Computed values

L12 Pd₃Sn by PET-OMat-S (machine-learned potential) => formation energy per atom -0.52 eV atom⁻¹